DFT results

Pt₅PdZn₂ in Pbam, orthorhombic, Zn-site Cd (Cd_Zn), on 1 of 8 sublattice sites / HSE (remark: doubtful: it includes the strain energy of another functional's geometry) / substitution energy 0.64 eV
Sn₂GeSi₅ in P3m1, trigonal / HISS / computed widest gap in the density of states around EF 0.433 eV / computed E_LUMO − E_HOMO 0.433 eV
Cs₂Hg₃Sn₂S₈ in P-1, triclinic / HSE / bulk modulus 9 GPa
InGaTe (11-20) in P3m1, trigonal, d_slab = 10.4 Å / GGA-PBEsol / DOS near EF (about ±0.2 eV) 0.355 states/eV per atom
AuSn₄Sb₅ in Fmmm, orthorhombic / r²SCAN / DOS near EF (about ±0.4 eV) 0.501 states/eV per atom
Ag3CuZn12 in P4/mmm, Hg substituting for Ag (site 2 of 2), 16.7% Hg / r²SCAN / mean dopant–neighbour distance over the 12 closest atoms 2.808 angstrom / relative change in volume per atom 1.362 %
Fe₂Co in P-3m1, trigonal / GGA-PBEsol / length of lattice vector a 3.958 angstrom / c-axis lattice parameter 2.437 angstrom / density 8.570 g/cm3 / average distance from each atom to its closest neighbor 2.422 angstrom / average distance between Co and its 8 nearest neighbours 2.426 angstrom
Li₂TlAsI₆ in R-3, rhombohedral / HSE / electron effective mass m* 0.53 m₀
Zr₅TiZn₄ (110) in P4/mmm, tetragonal, d_slab = 6.9 Å / HSE12 / computed energy band gap 0.00 eV
Ge₃Si (110) in I-42d, tetragonal, 4.0-Å-thick slab passivated with hydrogen / r2SCAN+D3(BJ) / IP 5.04 eV
Co₄N in Pm-3m, cubic, Co-site Ir (Ir_Co) (12-fold site), on 1 of 32 sublattice sites / r²SCAN / DOS near EF (about ±0.4 eV) 0.848 states/eV per atom / spin polarization near EF -78.06 % / total spin magnetic moment of the cell 53.72 μ_B / maximum local spin moment 2.112 μ_B
Cu7BiO12 in Im-3 / MS-B86bl / DOS near EF (about ±0.4 eV) 0.367 states/eV per atom